Simulation summary

formula; symmetry; case; functional; remark; result
bare Ir(111); -; "surface Ir atom (bonded to 9 Ir, and to C of the adsorbate; 0.1 Å above the adsorbate-free surface's top heavy atom) beside the adsorbed product of the step Ru(EtCp)2 → Ru(EtCp)* + EtCp*, coverage 0.98 per nm²"; r2SCAN on r2SCAN+rVV10 geometries; the product may have lower forms; "ground-state Bader charge of Ir 0.06 e; q_Bader(Ir) with the core hole (hole charge included) -0.11 e"
iridium interstitial in amorphous TiSi2O6; -; charge state q = 0, arithmetic mean over cells; r²SCAN; a learned potential made the glass; "QTAIM charge of Ir at the transition state of migration 0.35 e; total magnetization at the diffusion saddle point 1 μ_B; shortest interatomic distance to Ir at the migration transition state 2.14 Å; strain energy of the glass at the transition state of migration 1.29 eV"
Nb; Im-3m; Ir on Nb's site; r²SCAN; -; "Bader charge on Ir -1.97 e; atomic magnetic moment of iridium 0 μ_B; Ω_rel -5.5 Å³; shortest Ir-Nb interatomic distance 2.82 Å"
CoSi2; Fm-3m; Ir migration by the vacancy mechanism, starting from Ir on Si's site and a vacancy of Si, whose lowest pair has Ir moved to Co's site; r²SCAN; -; "Bader atomic charge of iridium in the transition-state configuration -0.62 e; magnetic moment of Ir at the transition state 0 μ_B; relaxation volume at the saddle point 1.6 Å³; nearest iridium-cobalt distance at the transition state 2.33 Å; nearest iridium-silicon distance at the transition state 2.63 Å"
iridium interstitial in amorphous MgSiO3; -; charge state q = 0, arithmetic mean over cells; r²SCAN; a learned potential made the glass; "QTAIM charge of Ir at the transition state of migration -0.23 e; total magnetization at the diffusion saddle point 1 μ_B; shortest interatomic distance to Ir at the migration transition state 2.03 Å; strain energy of the glass at the transition state of migration 2.10 eV"
Ta; No. 136; Ir_i defect; r²SCAN; -; "Bader charge on Ir -2.10 e; atomic magnetic moment of iridium 0 μ_B; Ω_rel 20.1 Å³; shortest Ir-Ta interatomic distance 2.35 Å"
an extra Ir atom in hydrogenated amorphous silicon nitride (SiN:H) with 20% H; -; charge +1, mean over cells; r²SCAN; the glass is a bond-switching model; "QTAIM charge of Ir at the transition state of migration 0.16 e; total magnetization at the diffusion saddle point 0.0 μ_B; shortest interatomic distance to Ir at the migration transition state 1.85 Å; strain energy of the glass at the transition state of migration 4.13 eV"
iridium interstitial in amorphous Sc2O3; -; charge state q = +1, arithmetic mean over cells; r²SCAN; a learned potential made the glass; "Bader charge of Ir in the initial state of the migration 0.41 e; N↑ − N↓ in the initial state of migration 0.0 μ_B; distance from Ir to its nearest atom at the start of migration 2.00 Å; E_strain(IS) of the amorphous host, migration 2.23 eV"